Calculated properties

At the rev-vdW-DF2//r2SCAN+rVV10 level, (cyclopentadienyl)tris(dimethylamido)hafnium adsorbed on a full inhibitor layer of benzenethiol (bound by PhSH → C6H5S* + ½ H2; 5.4 per nm²) on Cu (111), bare (1.48 nm² cell) (remark: not checked against measurements) shows a molecular adsorption energy (negative if bound) of -0.61 eV.
According to r2SCAN+rVV10, tricarbonyl(trimethylenemethane)ruthenium adsorbed on a full inhibitor layer of butylphosphonic acid (bound by BuPO3H2 → PC4H10O3* + ½ H2; 5.7 per nm²) on bare Ru(0001) (1.57 nm² cell) (remark: not checked against measurements; the reference layer relaxed to a lower form) has a molecular adsorption energy (negative if bound) of -0.40 eV.
According to r2SCAN+rVV10, bis(tert-butylimido)bis(dimethylamido)molybdenum adsorbed on a full inhibitor layer of 3-hexyne (bound by hexyne → C6H9* + ½ H2; 3.4 per nm²) on W (110), bare (1.48 nm² cell) (remark: not checked against measurements) has a molecular adsorption energy (negative if bound) of -0.86 eV.
At the optB88-vdW//r2SCAN+rVV10 level, bis(cyclopentadienyl)dimethylhafnium adsorbed on a full inhibitor layer of (dimethylamino)trimethylsilane (bound by SiMe3(NMe2) + H* → SiC3H9* + C2H7N; 2.8 per nm²) on amorphous SiO<sub>2</sub> surface bearing 4.1 OH groups per nm² (1.45 nm² cell) (remark: not checked against measurements; one patch of a glass that a learned potential made; the slab has a lower form) shows a molecular adsorption energy (negative if bound) of -0.80 eV.
According to rev-vdW-DF2//r2SCAN+rVV10, dimethylbis(methylcyclopentadienyl)hafnium adsorbed on amorphous Si3N4 with 4.3 NH2 and 4.3 NH per nm² (2.33 nm² cell) (remark: not checked against measurements; one patch of a glass that a learned potential made; the slab has a lower form) has a molecular adsorption energy (negative if bound) of -0.75 eV.
At the rev-vdW-DF2//r2SCAN+rVV10 level, MoCl5 adsorbed on bare amorphous HfO2 (1.19 nm² cell) (remark: this method missed its lab check on desorption; one patch of a glass that a learned potential made) shows a molecular adsorption energy (negative if bound) of -2.83 eV.
According to ωB97M-V//r2SCAN+rVV10, MoOCl4 adsorbed on a-Al<sub>2</sub>O<sub>3</sub> with 7.2 F/nm² (1.11 nm² cell) (remark: not checked against measurements; includes a rearrangement of the surface; one patch of a glass that a learned potential made; the slab has a lower form) has a molecular adsorption energy (negative if bound) of -1.32 eV.
According to HSE06-D3(BJ)//r2SCAN+rVV10, TiCl4 adsorbed on a full inhibitor layer of aniline (bound by aniline + OH* → C6H6N* + H2O; 2.7 per nm²) on amorphous TiO2 with 4.1 OH per nm² (1.46 nm² cell) (remark: not checked against measurements; one patch of a glass that a learned potential made) has a molecular adsorption energy (negative if bound) of -2.25 eV.
According to r2SCAN+rVV10, bis(cyclopentadienyl)dihydridomolybdenum adsorbed on hydroxylated m-ZrO<sub>2</sub>(-111) with 4.5 bridging OH/nm² (1.33 nm² cell) (remark: not checked against measurements; includes a rearrangement of the surface) has a molecular adsorption energy (negative if bound) of -1.02 eV.
According to rev-vdW-DF2//r2SCAN+rVV10, Mo(CO)6 adsorbed on a full inhibitor layer of ethanethiol (bound by EtSH → C2H5S* + ½ H2; 5.9 per nm²), less one molecule per cell, on Mo (110), bare (1.54 nm² cell) (remark: not checked against measurements) has a molecular adsorption energy (negative if bound) of -0.08 eV.
At the optB88-vdW//r2SCAN+rVV10 level, Mo(C6H6)2 adsorbed on clean (100)-oriented TiN surface (1.16 nm² cell) (remark: not checked against measurements; a structure isn't fully relaxed) shows a molecular adsorption energy (negative if bound) of -0.88 eV.
At the r2SCAN+rVV10 level, MoOCl4 adsorbed on Co (0001), bare (0.84 nm² cell) (remark: the adsorbed molecule has a nearly broken bond) shows a molecular adsorption energy (negative if bound) of -4.36 eV.
According to optB88-vdW//r2SCAN+rVV10, MoO2Cl2 adsorbed on a full inhibitor layer of acetic acid (bound by AcOH + OH* → C2H3O2* + H2O; 3.4 per nm²) on amorphous WO3 with 4.1 OH per nm² (a model of tungsten's native oxide) (1.46 nm² cell) (remark: not checked against measurements; one patch of a glass that a learned potential made) has a molecular adsorption energy (negative if bound) of -0.99 eV.
At the r2SCAN+rVV10 level, tetrakis(dimethylamido)hafnium adsorbed on a full inhibitor layer of aniline (bound by aniline + OH* → C6H6N* + H2O; 3.8 per nm²), less one molecule per cell, on disordered RuO<sub>2</sub> on Ru(0001) with an OH density of 3.8 nm⁻² (ruthenium native-oxide model) (1.57 nm² cell) (remark: not checked against measurements; one patch of a glass that a learned potential made) shows a molecular adsorption energy (negative if bound) of -1.01 eV.
At the ωB97M-V//r2SCAN+rVV10 level, HfCl4 adsorbed on Si(100)-(2×1), with one OH and one H on each dimer, and every OH on the same side of the row (1.18 nm² cell) (remark: not checked against measurements) shows a molecular adsorption energy (negative if bound) of -1.44 eV.
At the optB88-vdW//r2SCAN+rVV10 level, dimethylbis(methylcyclopentadienyl)hafnium adsorbed on Pt (111), bare (1.07 nm² cell) (remark: not checked against measurements; a lower, reacted state exists; its electronic state is in doubt) shows a molecular adsorption energy (negative if bound) of -1.86 eV.